GaAl6N7 [R3m], +1% biaxial strain in the (0001) plane / PBEsol / electron band mass: 0.38 m_0
Pb2P2O7 [P21/c], +1.5% biaxial strain in the (001) plane / PBEsol / electron band mass: 0.88 m_0
In2Ga2P3As [No. 25], uniaxial strain ∥ [100]: +2% / PBEsol / electron band mass: 0.05 m_0
cadmium zinc selenide (CdZnSe2) [No. 160] / PBEsol / electron band mass: 0.07 m_0
Al3SbAs2 [P3m1] / PBE+D2 / electron band mass: 0.33 m_0
Cs2PbSnF6 [P4/mmm] / LDA / electron band mass: 0.38 m_0
tantalum niobium oxide (Ta3NbO10) [No. 6] / PBE+U / electron band mass: 0.58 m_0
AlF3 [Pm-3m], -3% biaxial strain in the (001) plane, other dimensions held / r²SCAN / electron band mass: 0.58 m_0
TaNS [No. 12] / r²SCAN / electron band mass: 1.26 m_0
tungsten molybdenum telluride (WMoTe4), two-dimensional (2D) nanosheet / r²SCAN / electron band mass: 0.39 m_0
Zn2Cd2Se3Te [No. 25] / PBE / electron band mass: 0.06 m_0
Al2B2N3As [No. 25], at p = 4 GPa / mBJ / electron band mass: 0.41 m_0
Mg2SnSiN4 [No. 82], -3% biaxial (001) strain at constant perpendicular cell length / PBEsol / electron band mass: 0.28 m_0
zinc hafnium lead oxide (Zn2HfPbO6) [No. 146] / PBEsol / electron band mass: 0.28 m_0
scandium lutetium aluminum oxide (ScLuAl2O6) [No. 164] / r²SCAN / electron band mass: 2.22 m_0
gallium aluminum phosphide (Ga5AlP6) [No. 156], uniaxial strain ∥ [1-100]: +1% / LDA / electron band mass: 0.16 m_0